Computed values

| Crystal | Symmetry | System | Method | Remark | Relative energy taking the Pm atomic ordering with 25% unlike-species pairs as zero [meV per atom] |
|---|---|---|---|---|---|
| W4S5Se3 | Pm | Pm order with 54% unlike pairs | r²SCAN0 | doubtful: it includes the strain energy of another functional's geometry | -4.782 |